Calculated properties

Within DFT-r2SCAN, the (201) surface plane of titanium nitride (Ti4N3) (Cmmm, #65) (Ti4N3-terminated, with Ti4N3 beneath) is found to have a tensile surface stress τ averaged over in-plane directions of 4.1 N/m. Within DFT-r2SCAN, the (011) surface of ScTi4N5 (Immm) (ending in half a plane of N over Ti, N, Ti, N and Sc) is found to have a tensile surface stress τ averaged over in-plane directions of 0.4 N/m. Within DFT-r2SCAN, the (0001) surface plane of magnesium nickel phosphide (Mg2Ni3P) (R-3m, #166) (terminated by a half-occupied layer of P, with Mg beneath) is found to have a tensile surface stress τ averaged over in-plane directions of 2.0 N/m. a (001)-oriented B11 ZrAg surface (Ag-terminated, with Zr beneath) was studied in DFT-r2SCAN, where its tensile surface stress τ averaged over in-plane directions equals 2.5 N/m. The (1110) surface of MgHg2Cd2Se5 (I-4m2) (ending in MgHg2Cd2Se5 over MgHg2Cd2Se5) was studied in r2SCAN+rVV10, where its tensile surface stress τ averaged over in-plane directions equals 0.3 N/m. Within DFT-r2SCAN, the (001) surface plane of erbium titanium germanide (ErTiGe) (P4/nmm, #129) (Er-terminated, with Ge beneath) is found to have a tensile surface stress τ averaged over in-plane directions of 1.3 N/m. The (110) surface of Au2HfAl (Fm-3m) (ending in Au2HfAl over Au2HfAl) was studied in DFT-r2SCAN, where its tensile surface stress τ averaged over in-plane directions equals 3.7 N/m. Within DFT-r2SCAN, the (010) surface plane of Pu-Co compound Pu3Co (Cmcm, #63) (Pu-terminated, with 2 Pu beneath) is found to have a tensile surface stress τ averaged over in-plane directions of 0.1 N/m. The (001) surface plane of La-Cu-Sn compound La3Cu2Sn2 (Immm, #71) (La-terminated, with Sn beneath) was studied in DFT-r2SCAN, where its tensile surface stress τ averaged over in-plane directions equals 0.4 N/m. The (100) surface plane of lutetium copper arsenide (LuCuAs2) (P4/nmm, #129) (LuCuAs2-terminated, with LuCuAs2 beneath) was studied in DFT-r2SCAN, where its tensile surface stress τ averaged over in-plane directions equals 0.5 N/m. The (211) surface of PbS (Pm-3m) (ending in PbS over PbS) was studied in DFT-r2SCAN, where its tensile surface stress τ averaged over in-plane directions equals -0.6 N/m. Within DFT-r2SCAN, a (110)-oriented L12 UIn3 surface (terminated by a half-occupied layer of In, with UIn beneath) is found to have a tensile surface stress τ averaged over in-plane directions of 0.1 N/m. Within r2SCAN+rVV10, a (01-1)-oriented Te2O3F2 surface (P-1, #2) (O-terminated, with TeF beneath) is found to have a tensile surface stress τ averaged over in-plane directions of 0.5 N/m. The (111) surface of rock-salt YS (Fm-3m) (ending in half a plane of S over Y) was studied in DFT-r2SCAN, where its tensile surface stress τ averaged over in-plane directions equals 1.0 N/m. Within DFT-r2SCAN, the (10-11) surface plane of zirconium silicide (Zr10Si7) (P-31m, #162) (Zr-terminated, with Si beneath) is found to have a tensile surface stress τ averaged over in-plane directions of 2.4 N/m. The (10-1) surface of NbP2 (C2/m) (ending in P over P and Nb) was studied in DFT-r2SCAN, where its tensile surface stress τ averaged over in-plane directions equals 1.7 N/m. Within DFT-r2SCAN, the (100) surface of BaIn2O4 (P21/c) (ending in O over BaIn) is found to have a tensile surface stress τ averaged over in-plane directions of 0.2 N/m. Within DFT-r2SCAN, the (10-11) surface plane of La-Rh-Ir compound La2Rh3Ir (R-3m, #166) (terminated by a half-occupied layer of Rh, with La beneath) is found to have a tensile surface stress τ averaged over in-plane directions of 3.2 N/m. The (001) surface plane of nickel rhodium arsenide (NiRhAs) (P4/nmm, #129) (Rh-terminated, with As beneath) was studied in DFT-r2SCAN, where its tensile surface stress τ averaged over in-plane directions equals 2.8 N/m. The (0001) surface plane of Ca-Ag-Sn compound Ca4Ag3Sn (R-3m, #166) (terminated by a half-occupied layer of Ag, with Ca, Ag, Ca and Sn beneath) was studied in DFT-r2SCAN, where its tensile surface stress τ averaged over in-plane directions equals 0.9 N/m. The (110) surface plane of yttrium iron carbide (Y2FeC4) (Ibam, #72) (Y-terminated, with C beneath) was studied in DFT-r2SCAN, where its tensile surface stress τ averaged over in-plane directions equals 2.0 N/m. Within DFT-r2SCAN, the (211) surface plane of La-Sn compound La5Sn3 (I4/mcm, #140) (La-terminated, with La beneath) is found to have a tensile surface stress τ averaged over in-plane directions of 0.9 N/m. Within DFT-r2SCAN, the (211) surface plane of erbium molybdenum boride (ErMoB4) (Pbam, #55) (Mo2B7-terminated, with Er2B beneath) (remark: 4f levels left out) is found to have a tensile surface stress τ averaged over in-plane directions of 2.1 N/m. Within DFT-r2SCAN, the (01-12) surface plane of ytterbium molybdenum sulfide (YbMo6S8) (R-3, #148) (S-terminated, with a half-occupied layer of S and Mo beneath) is found to have a tensile surface stress τ averaged over in-plane directions of 0.7 N/m. a (112)-oriented D022 HfGa3 surface (I4/mmm, #139) (HfGa3-terminated, with HfGa3 beneath) was studied in DFT-r2SCAN, where its tensile surface stress τ averaged over in-plane directions equals 1.4 N/m. a (210)-oriented NaCl-type TmN surface (TmN-terminated, with TmN beneath) was studied in DFT-r2SCAN (remark: 4f levels left out), where its tensile surface stress τ averaged over in-plane directions equals 0.7 N/m. Within DFT-r2SCAN, the (011) surface plane of magnesium iridium germanide (Mg2Ir2Ge) (Immm, #71) (terminated by a half-occupied layer of Ge, with Ir beneath) is found to have a tensile surface stress τ averaged over in-plane directions of 1.7 N/m. Within DFT-r2SCAN, the (001) surface plane of Ba-Ir-Zn-Ga compound BaIrZnGa2 (P4/mmm, #123) (terminated by a half-occupied layer of BaZn, with IrGa2 beneath) is found to have a tensile surface stress τ averaged over in-plane directions of 1.6 N/m. Within DFT-r2SCAN, the (10-12) surface plane of bismuth scandium ruthenium oxide (BiScRuO6) (P-31c, #163) (terminated by 2 O, with O beneath) is found to have a tensile surface stress τ averaged over in-plane directions of -1.0 N/m. The (100) surface of SrRhSi2 (P21/m) (ending in Sr over Si) was studied in DFT-r2SCAN, where its tensile surface stress τ averaged over in-plane directions equals 1.1 N/m. Within r2SCAN+rVV10, the (10-1) surface plane of lanthanum yttrium antimonide (LaY5Sb6) (C2/m, #12) (LaY5Sb6-terminated, with LaY5Sb6 beneath) is found to have a tensile surface stress τ averaged over in-plane directions of 1.1 N/m. a (10-1)-oriented InAsS surface (P21/m, #11) (S-terminated, with As beneath) was studied in r2SCAN+rVV10, where its tensile surface stress τ averaged over in-plane directions equals 1.3 N/m.